First-principles data

formula & case & theory & remark & calculated E$_{g}$(Γ) before the molecule arrives [eV] & calculated Γ-point band gap of the supercell in the pre-reaction complex [eV] \\
\hline
amorphous-phase InGaZnO$_{4}$ & reaction Ga-O + CH3OH → Ga-OCH3 + H-O of one molecule with one Ga-O bond, at a typical 1.86 Å Ga–O bond (attacked Ga with CN = 5 to O, leaving O bound to 2 Ga + 1 In + 1 Zn, angles 91°, 100° and 158° to the bond) & PBE0-D3(BJ) on r²SCAN+rVV10 geometries & a learned potential made the glass & 3.42 & 3.13 \\